PBE0-D3(BJ) on r2SCAN+rVV10 geometries run on a-GeO2, reaction Ge-O + CH3OH → Ge-OCH3 + H-O of one molecule with one Ge-O bond, mean of representative bonds, n = 3 (remark: barely checked against measurements; a learned potential made the glass; probably about 0.2 eV too low, to judge by coupled cluster on molecules; at some sites the attacked bond doesn't fully break; at some sites a higher saddle may lie on the way) finished: transition-state energy (relative to the free gas and the empty glass) = 1.08 eV